WC predicts that Nb2GaC MAX phase (space group P63/mmc) has an average DOS within approximately ±0.4 eV of the Fermi level of 0.415 states/eV per atom.
PBE predicts that Hf₃Ru₃BiP₂ (space group P-6) has an average DOS within approximately ±0.4 eV of the Fermi level of 0.488 states/eV per atom and a highest phonon frequency at q = 0 for the cell used in the calculation of 362.6 1/cm.
HSE06@PBE predicts that a (110) film of MgSiN₂ (around 10 Å in thickness, indices relative to the ordered structure's axes) has a calculated smallest direct gap of 4.151 eV.
PBEsol predicts that Pb₄SnSe₅ (space group R-3m) has a mean atomic volume of 28.0 Å^3/atom.
MACE-MPA-0 (machine-learned potential) gives ZnSiN₂ (space group R3m) a lowest zone-center optical phonon frequency (negative if imaginary) of 153.6 1/cm.
revPBE predicts that the In_{Si} defect in Ge₅Si (space group P3m1) (1-in-4 replacement) has a calculated E_LUMO − E_HOMO of 0.000 eV.
PBEsol gives the Hf_{Sc} defect in MgCu2-type ScNi₂ (dopant: Hf, 12.5%) (remark: doubtful: the average over energy may be far from the value at the Fermi level itself, and can even change the other way) an average DOS within approximately ±0.4 eV of the Fermi level of 0.768 states/eV per atom.
revPBE+D3(BJ) gives ordered Si₀.₂₅Ge₀.₇₅O₂ (space group P3m1) (remark: doubtful: the cell and its end members may not have kept one structure) an enthalpy of mixing ΔH_mix from the P63/mmc end members SiO₂ and GeO₂ of 15.06 meV per atom.